Computed values

PBEsol + defect scattering theory gives the vacancy-oxygen pair (V_{Zr}–O_{i}) in zirconium trialuminide in I4/mmm (Strukturbericht D0_23) (remark: not checked against measurements) an average residual resistivity per at.% over crystal directions, dilute limit of 63.5 μΩ cm per at.%.
RPBE + defect scattering theory predicts that the vacancy-nitrogen pair (V_{Al}–N_{i}) in Al8Mo3 in C2/m (Al vacancy on Wyckoff 4i, NN Al at 2.68 Å, β = 101°) (remark: not checked against measurements; only the initial slope, as a whole at.% may add far less) has an average residual resistivity per at.% over crystal directions, dilute limit of 1570 μΩ cm per at.%.
LAK + defect scattering theory predicts that Al on Si's site near Si on Ni's site in nickel disilicide in Fm-3m (remark: not checked against measurements; the real crystal may never be dilute in its defects) has a Δρ_0/c in the dilute limit of 18.3 μΩ cm per at.%.
RPBE + defect scattering theory predicts that the vacancy-oxygen pair (V_{Al}–O_{i}) in Al4Ca in I4/mmm (Al vacancy on the 4d site) (remark: not checked against measurements) has an average residual resistivity per at.% over crystal directions, dilute limit of 33.5 μΩ cm per at.%.